Calculations on wurtzite GaN with Be on 8.33% of the cation sites and Ti on 8.33% of the cation sites (stress-free, one quasi-random Ga40Be4Ti4N48 cell) with GGA-PBEsol (remark: not checked against measurements) yield a static permittivity perpendicular to c (at fixed strain) of 11.03 and a static permittivity along c (at fixed strain) of 12.97. Calculations on wurtzite GaN with La on 8.33% of the cation sites ((0001) film at +3% biaxial strain, one quasi-random Ga44La4N48 cell) with DFT-LDA (remark: not checked against measurements) yield a static permittivity perpendicular to c (at fixed strain) of 12.47 and a static permittivity along c (at fixed strain) of 13.19. Calculations on Be-Ti co-doped wurtzite AlN with 8.33% Be and 8.33% Ti on the cation sites (stress-free, one quasi-random Al40Be4Ti4N48 cell) with r2SCAN+rVV10 yield a static permittivity perpendicular to c (at fixed strain) of 8.86 and a static permittivity along c (at fixed strain) of 11.51. With HSE, we obtain for wurtzite GaN doped with 4.17% Sc on the cation sites (stress-free, one quasi-random Ga46Sc2N48 cell) (remark: not checked against measurements) a static permittivity perpendicular to c (at fixed strain) of 9.41 and a static permittivity along c (at fixed strain) of 10.52. Calculations on wurtzite AlN with Mg on 16.7% of the cation sites and Zr on 16.7% of the cation sites ((0001) film at +3% biaxial strain, one quasi-random Al32Mg8Zr8N48 cell) with DFT-LDA (remark: not checked against measurements) yield a static permittivity perpendicular to c (at fixed strain) of 10.25 and a static permittivity along c (at fixed strain) of 16.73. With GGA-PBEsol, we obtain for AlN in the wurtzite structure ((0001) film at -1% biaxial strain) (remark: not checked against measurements) a static permittivity perpendicular to c (at fixed strain) of 8.09 and a static permittivity along c (at fixed strain) of 9.59. With r²SCAN, we obtain for Li-Hf co-doped wurtzite GaN with 2.08% Li and 4.17% Hf on the cation sites (stress-free, one quasi-random Ga45Hf2LiN48 cell) (remark: not checked against measurements) a static permittivity perpendicular to c (at fixed strain) of 9.86 and a static permittivity along c (at fixed strain) of 11.12. With r²SCAN, we obtain for wurtzite ZnO doped with 8.33% Ca on the cation sites (stress-free, one quasi-random Zn44Ca4O48 cell) (remark: not checked against measurements) a static permittivity perpendicular to c (at fixed strain) of 8.64 and a static permittivity along c (at fixed strain) of 9.78. Calculations on wurtzite AlN doped with 41.7% Sc on the cation sites ((0001) film at 0% biaxial strain, one quasi-random Al28Sc20N48 cell) with GGA-PBEsol (remark: not checked against measurements) yield a static permittivity perpendicular to c (at fixed strain) of 10.35 and a static permittivity along c (at fixed strain) of 15.43. Calculations on Mg-Si co-doped wurtzite AlN with 8.33% Mg and 8.33% Si on the cation sites (stress-free, one quasi-random Al40Mg4Si4N48 cell) with GGA-PBEsol yield a static permittivity perpendicular to c (at fixed strain) of 8.47 and a static permittivity along c (at fixed strain) of 9.99. With GGA-PBEsol, we obtain for wurtzite AlN with Lu on 16.7% of the cation sites ((0001) film at -2% biaxial strain, one quasi-random Al40Lu8N48 cell) (remark: not checked against measurements) a static permittivity perpendicular to c (at fixed strain) of 8.91 and a static permittivity along c (at fixed strain) of 10.67. Calculations on wurtzite AlN doped with 33.3% Gd on the cation sites ((0001) film at 0% biaxial strain, one quasi-random Al32Gd16N48 cell) with r2SCAN+rVV10 (remark: not checked against measurements) yield a static permittivity perpendicular to c (at fixed strain) of 10.85 and a static permittivity along c (at fixed strain) of 13.77. With r²SCAN, we obtain for Mg-Zr co-doped wurtzite GaN with 12.5% Mg and 12.5% Zr on the cation sites (stress-free, one quasi-random Ga36Mg6Zr6N48 cell) (remark: not checked against measurements) a static permittivity perpendicular to c (at fixed strain) of 10.47 and a static permittivity along c (at fixed strain) of 13.20. Calculations on wurtzite AlN doped with 4.17% Nd on the cation sites (stress-free, one quasi-random Al46Nd2N48 cell) with HSE yield a static permittivity perpendicular to c (at fixed strain) of 8.28 and a static permittivity along c (at fixed strain) of 9.83. With r²SCAN, we obtain for wurtzite GaN with Sc on 16.7% of the cation sites ((0001) film at -3% biaxial strain, one quasi-random Ga40Sc8N48 cell) (remark: not checked against measurements) a static permittivity perpendicular to c (at fixed strain) of 9.63 and a static permittivity along c (at fixed strain) of 11.00. Calculations on Ca-Hf co-doped wurtzite AlN with 8.33% Ca and 8.33% Hf on the cation sites ((0001) film at -3% biaxial strain, one quasi-random Al40Ca4Hf4N48 cell) with DFT-LDA (remark: not checked against measurements) yield a static permittivity perpendicular to c (at fixed strain) of 8.85 and a static permittivity along c (at fixed strain) of 10.73.